Computed values

| formula | theory | remark | h_Ta above the outer atomic plane (q = 0) [Å] | atomic charge of Ta by Bader partitioning, total charge 0 [e] | total spin magnetisation (q = -1) [μ_B] | shortest Ta–S bond length, charge state -1 [Å] | h_Ta above the outer atomic plane (q = -1) [Å] | atomic charge of Ta by Bader partitioning, total charge -1 [e] |
|---|---|---|---|---|---|---|---|---|
| tantalum adatom on a free-standing trigonal-prismatic (2H) MoS₂ monolayer | HSE06 | the same atoms are lower as another defect; such sites, shapes and spins missed their lab check | 0.21 | 1.42 | 0.0 | 2.32 | 0.07 | 1.40 |